Calculated properties

## TaN (P63/mmc), on the lattice of ZrN
PBE+rVV10L results
mean density of states in a window of roughly ±0.2 eV centred on E_F: 0.293 states/eV per atom

## AuBi3 (P4/mmm)
LDA results
remark: doubtful
mean density of states in a window of roughly ±0.2 eV centred on E_F: 0.405 states/eV per atom
average v_F: 11.06 10⁵ m/s
ΔE relative to Fm-3m: -23.03 meV/atom

## Ta3Ru2 (P4/mmm), under an applied pressure of 1.5 GPa
PBE results
mean density of states in a window of roughly ±0.2 eV centred on E_F: 0.942 states/eV per atom

## Ta2NbSi6 (C222)
r2SCAN results
mean density of states in a window of roughly ±0.2 eV centred on E_F: 0.334 states/eV per atom

## CdPbO3 (Pm-3m)
r2SCAN results
remark: doubtful
mean density of states in a window of roughly ±0.2 eV centred on E_F: 0.054 states/eV per atom

## Ru7Rh (Amm2), [001], [100] shear strain component = +2.4%
PBEsol results
mean density of states in a window of roughly ±0.2 eV centred on E_F: 0.828 states/eV per atom
E(ε) − E(0): 4.677 meV/atom
shear stress σ_s: 4.742 GPa

## NaS (F-43m)
TPSS results
mean density of states in a window of roughly ±0.2 eV centred on E_F: 3.032 states/eV per atom
average v_F: 1.156 10⁵ m/s

## Ni2Si (I4/mmm), same cell size and shape as Pt2Si
r2SCAN results
mean density of states in a window of roughly ±0.2 eV centred on E_F: 0.613 states/eV per atom
average v_F: 4.931 10⁵ m/s
max. atomic spin moment m_s: 0.000 Bohr magnetons

## Ga2BC2 (I4/mmm)
r2SCAN+SOC results
mean density of states in a window of roughly ±0.2 eV centred on E_F: 0.145 states/eV per atom

## Ni2Ge (P63/mmc), same cell size and shape as Pt2Ge
PBEsol results
mean density of states in a window of roughly ±0.2 eV centred on E_F: 0.859 states/eV per atom
max. atomic spin moment m_s: 0.000 Bohr magnetons

## TaWS2Se2 (P3m1), biaxially strained by -0.75% in the (0001) plane
r2SCAN+rVV10 results
remark: doubtful: the average over energy may be far from the value at the Fermi level itself, and can even change the other way
mean density of states in a window of roughly ±0.2 eV centred on E_F: 0.414 states/eV per atom

## BiVO4 (P-4m2)
vdW-DF-C09 results
mean density of states in a window of roughly ±0.2 eV centred on E_F: 0.292 states/eV per atom